PET-OMat-S (machine-learned potential) run on Ba4GeTeI2 (P2/m), neutral Ba vacancy (next to 2 Ge, 3 I and 1 Te), 32-atom cell, from the pure elements finished: energy of formation = 2.50 eV
r²SCAN run on AlIrO4 (I4_1md, No. 109), v_Ir (q = 0) defect, 48 atoms per supercell, pure elements as reference finished: energy of formation = 8.64 eV
rVV10 run on TiPtSTe3 (P3m1), neutral S vacancy, 24-atom cell, from the pure elements finished: energy of formation = 2.63 eV
LDA run on OsRb2F6 (P-3m1, No. 164), v_F (q = 0) defect, 27 atoms per supercell, pure elements as reference (remark: doubtful: it includes the strain energy of another functional's geometry) finished: energy of formation = 5.52 eV
r²SCAN run on FeZr2Si2 (C2/m, No. 12), C_i (q = 0) defect, 30 atoms per supercell, pure elements as reference finished: energy of formation = 0.87 eV
HSE06 run on Cu2Si (P-62m), neutral Cu vacancy (12-fold site), 27-atom cell, Si-rich (remark: doubtful: it includes the strain energy of another functional's geometry) finished: energy of formation = 0.31 eV
r2SCAN+D3(BJ)-ATM run on ZnVMg6O8 (P4/mmm, No. 123), Va_O (q = 0) defect (next to 5 Mg and 1 V), 32 atoms per supercell, pure elements as reference finished: energy of formation = 6.99 eV
HSE06 run on CuIn3As2Se2 (P-4m2), neutral As-on-Cu antisite, 32-atom cell, from the pure elements (remark: doubtful: it includes the strain energy of another functional's geometry) finished: energy of formation = 3.78 eV
N12 run on InAgFr2Cl6 (Fm-3m, No. 225), v_Cl (q = 0) defect, 40 atoms per supercell, pure elements as reference (remark: doubtful) finished: energy of formation = 2.25 eV
r²SCAN run on Zn2V3N (P4_132, No. 213), Zn_V (q = 0) defect, 24 atoms per supercell, pure elements as reference finished: energy of formation = 2.27 eV
r2SCAN+SOC run on Nb2ZrHf3N6 (P-6m2, No. 187), v_N (q = 0) defect (next to 3 Hf and 3 Nb), 48 atoms per supercell, pure elements as reference finished: energy of formation = 3.12 eV
LDA run on Zr2Te (C2/m, No. 12), v_Zr (q = 0) defect (next to 5 Te and 8 Zr), Zr-rich limit, 36-atom supercell (remark: doubtful: it includes the strain energy of another functional's geometry) finished: energy of formation = 1.73 eV